Computed values

| Formula | Space group | Case | Theory | Remark | Result |
|---|---|---|---|---|---|
| hcp Ru(0001) / 15.9 O atoms per nm² / fcc Rh(111) junction | - | layers bottom-up, max. strain 0.3%, close-packed directions parallel | RPBE | the same calculation in r2SCAN missed its lab check; an idealized interface | work of separation along the weakest cleavage plane 0.34 J/m2 |
| gas-phase dissociative ionization e⁻ + SbH2(NEtMe) → SbH2⁺ + NEtMe + 2 e⁻ | - | - | PBE0-D3(BJ)//ωB97X-D3(BJ) | not checked against measurements | thermochemical reaction threshold ΔE(0 K) 10.64 eV |
| amorphous In-Ga-Zn-O (In:Ga:Zn = 1:4:1) | - | O atom (bonded to 1 In and 2 Ga; 2.99 Å from the defect) at interstitial H (charge -1; as H on metal; nearest metals Ga at 1.6 Å, Ga at 2.9 Å, Ga at 3.1 Å, In at 3.2 Å and In at 3.2 Å) | LAK on r2SCAN geometries | such values missed their lab check; a learned potential made the glass; usually not the lowest form at this charge; includes a lasting rearrangement of the glass | ¹⁷O NMR quadrupolar coupling parameter C_Q 6.39 MHz |
| non-crystalline SiO₂ with 4.1 surface OH groups per square nanometer | - | trimethylgallium adsorbed, in-plane cell area 1.45 nm² | optB88-vdW//r2SCAN+rVV10 | not checked against measurements; one patch of a glass that a learned potential made; the slab has a lower form | adsorption energy for molecular (undissociated) adsorption, negative if favourable -0.76 eV |
| gas-phase ion-pair formation e⁻ + Zr(NEtMe)4 → Zr(NEtMe)3⁺ (rearranged) + NEtMe⁻ + e⁻ | - | - | PBE0-D3(BJ)//ωB97X-D3(BJ) | not checked against measurements | thermochemical reaction threshold ΔE(0 K) 7.89 eV |
| fluorinated α-Al₂O₃(0001) with 15.3 F/nm² | - | reaction Al* + F* + Zn(C2H5)2(g) → Al(C2H5)* + ZnF(C2H5)(g) at a top Al atom (originally bonded to 3 O and 3 F), 1.37 nm² slab cell | HSE06-D3(BJ)//r2SCAN+rVV10 | not checked against measurements | reaction energy of the ligand's uptake 1.82 eV |
| gas-phase reaction AsH2(tBu) + HF → AsH2F + isobutane | - | - | ωB97M(2)//PBE0-D3(BJ) | not checked against measurements; the barrier from the reactants' complex may be much higher | HTS − ΣH(separated reactants) at 298 K, one step 233.1 kJ/mol |
| fluorinated wurtzite ZnO (101̄0) surface with an F coverage of 11.9 nm⁻² | - | reaction Zn* + F* + CH3COOH(g) → Zn(CH3COO)* + HF(g) at a top Zn atom (originally bonded to 4 F and 1 O), 1.34 nm² slab cell | ωB97M-V//r2SCAN+rVV10 | not checked against measurements; the surface is metastable, as it has a lower form | reaction energy of the ligand's uptake -0.43 eV |
| low-density amorphous InGaZnO₄ (5.24 g/cm³) | - | Zn atom (neighbours O at 1.84, 1.90 and 1.96 Å; nearest metal In at 2.83 Å; 2.94 Å from the defect) at an O vacancy (charge +2; the missing O was bonded to 1 In, 1 Ga and 1 Zn; nearest metals In at 2.6 Å, Zn at 2.9 Å and Zn at 3.4 Å) | r2SCAN ΔSCF | not checked against measurements; a learned potential made the glass; includes a lasting rearrangement of the glass; without the cell's charged background, about 0.2 eV higher per unit of positive charge | Zn 2p chemical shift in binding energy, referenced to the average of all Zn sites in the defect-free film 0.82 eV |
| Ni | No. 225 | solute element Au at the (111)-oriented free surface, unreconstructed (557) slab with close-packed, square-faceted steps and 12.0 Å terraces, Au incorporated into the step edge on Ni lattice sites at 7.3 Å intervals | DFT (PBEsol) | - | Au magnetic moment 0.0 Bohr magnetons |
| scission of surface-bound COH into surface-bound OH and a carbon adatom on the Al/Ir termination of IrAl(110) | - | - | RPBE//rev-vdW-DF2 | not checked against measurements | energy change of the surface reaction, each species adsorbed on its own 0.87 eV |
| atomic argon (one atom) on a freestanding monolayer h-BN nanosheet with a single N-site vacancy | - | the relaxed defect's two sides differ, and one is called the upper | HSE06-D3(BJ) on r2SCAN+rVV10 geometries | r2SCAN+rVV10 missed its lab check on the few such cases measured | adsorption energy (in its physisorption well on the upper side, negative if bound) -0.102 eV |
| Ge–Ge bond cleavage in the SiGe cluster model GeH(SiH₃)₂-GeH₃ by OH⁻ in aqueous solution | - | 3 additional explicit water molecules, 1 M etchant, direct pathway without adduct formation | ωB97M-V/SMD//B3LYP-D4 | this method missed its lab check; ωB97M-V's barriers for Ge and SiGe are far above those from measured etch rates | contribution of the gas-phase electronic energy to Δ‡G at T = 25 °C -5.2 kJ/mol; contribution of implicit solvation to the free energy of activation at 25 °C 77.5 kJ/mol; ΔZPVE term in ΔG‡ (25 °C) -5.0 kJ/mol; finite-temperature enthalpy correction to the Gibbs free energy barrier (without ZPVE) at 25 °C -0.2 kJ/mol; −TΔ‡S (25 °C) 50.5 kJ/mol |
| gas-phase dissociative ionization e⁻ + SeCl(OiPr) → Se(OiPr) + Cl⁺ + 2 e⁻ | - | - | r2SCAN-D4//ωB97X-D3(BJ) | not checked against measurements | thermochemical reaction threshold ΔE(0 K) 15.70 eV |
| amorphous In-Ga-Zn-O (In:Ga:Zn = 2:1:1) | - | H atom (of a hydroxyl; nearest O at 0.997 and 1.73 Å; its O has Zn at 2.06 Å (which has 5 O), Ga at 2.08 Å (5 O), In at 2.12 Å (6 O)) at interstitial H (charge +1; as a hydroxyl; nearest metals Zn at 2.5 Å, Ga at 2.5 Å, In at 2.6 Å, Ga at 2.7 Å and In at 2.8 Å) | r2SCAN meta-GGA | such values missed their lab check, which had only other elements; a learned potential made the glass | nuclear quadrupole coupling constant C_Q of ²H 0.200 MHz; ηQ 0.02 |
| gas-phase ligand exchange Mo(CH2CHCH2)Cp(CO)2 + Zn(C2H5)2 → Mo(C2H5)Cp(CO)2 + Zn(CH2CHCH2)(C2H5) | - | - | PBE0-D3(BJ)//ωB97X-D3(BJ) | not checked against measurements | enthalpy of reaction at 298 K 99.4 kJ/mol |
| m-Nb₁₂O₂₉ | - | - | optB88-vdW//rev-vdW-DF2 | has imaginary modes; open d shells are described poorly without a U; only collinear orders in a small cell were searched | M_tot per f.u. 0.89 Bohr magnetons; largest site-resolved magnetic moment 0.14 Bohr magnetons |
| WOCl₄ + Si → WOCl₃ + SiCl reaction with all species adsorbed on W(110) | - | - | r2SCAN+rVV10//rev-vdW-DF2 | this method puts whole depositions too far uphill | energy change of the surface reaction, each species adsorbed on its own -0.51 eV |
| B-substituted 4H-SiC (P63mc, 2.78% of C atoms replaced, dopant density 1.3×10²¹ cm⁻³) | - | periodic array of neutral dopants, site beside 4 Si (quasi-cubic), at the undoped r2SCAN lattice, site symmetry 3m | r2SCAN meta-GGA | not checked against measurements; another form is close in energy, and other methods may prefer it | mean linear strain ε_lin if the fixed-cell constraint were released 0.215 %; lattice strain Δc/c₀ at zero stress 0.344 %; stress-free strain perpendicular to c 0.150 %; relative change in lattice parameter per unit dopant concentration 1.60 Å3; calculated lattice-strain component of ΔEg upon doping -0.009 eV |
| parallel bilayer InSe sliding from the AbbA BccB to the AbbA CaaC configuration | - | 1 GPa pressure applied perpendicular to the layers, first letter is the lowest site, anion sites in capitals | rev-vdW-DF2 | the same calculation in r2SCAN+rVV10 missed its lab check; sensitive to the choice of valence shells | FK-model width of a shear domain boundary 2.67 nm |
| Si(100)-(2×1):H with one H on each dimer atom | - | etch step (*Si)SiF3 + HF(g) + HF(g) → *SiH + HF(g) + SiF4(g) (HF breaking the last Si-Si back bond, with a second HF as the proton's relay; once the site has reacted with 2 HF), 1.18 nm² slab cell | RPBE//r2SCAN+rVV10 | r2SCAN+rVV10 missed its lab check on barriers | activation energy Ea, referenced to the adsorbed state 1.83 eV; energy of the TS referenced to the separated reactants 1.69 eV; reverse barrier from an intermediate 3.31 eV |
| gas-phase reaction Si(NEtMe)4 + H2O → Si(NEtMe)3(OH) + HNEtMe | - | - | r2SCAN-D4//PBE0-D3(BJ) | not checked against measurements; the barrier from the reactants' complex may be much higher | HTS − ΣH(separated reactants) at 298 K, one step 96.0 kJ/mol |
| amorphous In-Zn mixed oxide with a molar In-to-Zn ratio of 1:3 | - | Zn atom (bonded to 4 O at 1.95 to 2.02 Å) (the lower in coupling of 2 such), quenched, defect-free, sample ID 2 | HSE06 on r2SCAN geometries | such values missed their lab check; a learned potential made the glass | ⁶⁷Zn quadrupole coupling constant (C_Q) -15.3 MHz |
| C | Fd-3m | Mo on C's site, neutral, 2 unpaired electrons, 1e20 defects/cm³ | HSE06 (partly with r2SCAN force constants) + T-matrix and Boltzmann transport | the same calculation in r2SCAN missed its lab check; leaves out scattering by the defect's spin or reorientation; from a small supercell, whose images affect the defect strongly | phonon thermal conductivity kph at 300 K for a Casimir length of 20 nm 62.4 W m-1 K-1; phonon thermal conductivity kph at 300 K for a Casimir length of 100 nm 165 W m-1 K-1; phonon thermal conductivity kph at 300 K for a Casimir length of 1000 nm 307 W m-1 K-1 |